DFT results

Formula & Symmetry & System & Functional & Remark & Result \\
\hline
diamond (C) & - & Rh at a substitutional site, spin-polarized, total moment 1 μB at charge state 0 and 0 μB at charge state -1 & HISS & the spin is unsure; such values missed their lab check & vertical emission energy if radiative (electron capture at charge 0) 1.14 eV; vertical photoionization energy (electron release from charge -1) 1.81 eV; vertical emission energy if radiative (hole capture at charge -1) 4.21 eV; vertical photoionization energy (hole release from charge 0) 4.88 eV \\
ordered Hf0.5Zr0.5O2 & Pc, No. 7 & Al-on-Zr substitution complexed with H in an interstitial position, N↑ − N↓ equivalent to 1 μB at q = -1 and 0 μB at q = -2, higher-lying local minimum at q = -1 & r²SCAN & one charge is never the lowest (negative U); the host also self-traps holes; such energies were too low in their lab check & vertical emission energy if radiative (hole capture at charge -2) 0.17 eV; vertical photoionization energy (hole release from charge -1) 4.04 eV \\
monoclinic HfO2 & P21/c & vacancy of Hf next to interstitial H, net spin 1 μB at charge -2 and 0 μB at charge -3 & HSE06 & one charge is never the lowest (negative U); the host also self-traps holes; such energies were too low in their lab check & vertical emission energy if radiative (hole capture at charge -3) 0.38 eV; vertical photoionization energy (hole release from charge -2) 3.29 eV \\
bixbyite In2O3 & Ia-3, No. 206 & Ag-on-In substitution, at the In site with 6 O neighbors (average distance 2.18 Å), spin moment 1 μB in the +1 charge state and 0 μB in the 0 charge state, with the 0 charge state in a metastable structure & r²SCAN & a lower electronic state was found; such energies were too low in their lab check & vertical emission energy if radiative (electron capture at charge +1) 0.14 eV; vertical photoionization energy (electron release from charge 0) 1.62 eV \\